Computed values

Calculations on NaLi2P (space group Fm-3m) with r2SCAN+rVV10, quasi-harmonic to first order yield a mean linear thermal expansion at 300 K by r2SCAN of 31.8 10⁻⁶/K, a mean Grüneisen parameter at 300 K by r2SCAN of 1.61 and a thermal pressure coefficient at 300 K by r2SCAN of 3.83 MPa/K.